{"formula": "SnGeO4", "sg": "Cmmm", "xc": "SevenNet-l3i5 (machine-learned potential)", "incompressibility [GPa]": 190}
{"formula": "In5P3Sb2", "sg": "Cm", "case": "v_P^{0} (site 3 of 3), 30-atom supercell, elemental reference states", "xc": "GGA-PBEsol", "formation energy E_f [eV]": 2.34}